DFT results

amorphous Si3N4 terminated with 4.3 F and 4.3 NH per nm², surface N atom (bonded to N and 2 Si; 3.3 Å below the adsorbate-free surface's top heavy atom) beside adsorbed atomic O, areal coverage of 0.86 per square nanometer / PBEsol ΔSCF on r2SCAN+rVV10 geometries (remark: its lab check passed, but had no case like this; one small patch, and a learned potential made the glass; the surface is metastable, as it has a lower form; a bond of the surface opens) / N 1s core-level binding energy (CLBE, from the surface's pre-adsorption vacuum level, aligned to one measured peak) 404.18 eV / N 1s BE shift from the substrate signal 1.25 eV
hydroxylated monoclinic HfO2(-111) surface (2.3 terminal OH/nm², 2.3 bridging OH/nm²), N atom (in C4H13N2OSn; bonded to 2 C and Sn, and to Hf of the surface) of the adsorbed product of the step O-Sn(NMe2)3* + H2O → O-Sn(NMe2)2(OH)* + HNMe2 (earlier: Sn(NMe2)4 binds at O-H and loses NMe2 as HNMe2), areal coverage of 0.76 per square nanometer / HSE06 ΔSCF on r2SCAN+rVV10 geometries (remark: its lab check passed, but had no case like this; the product may have lower forms) / N 1s core-level binding energy (CLBE, from the surface's pre-adsorption vacuum level, aligned to one measured peak) 403.60 eV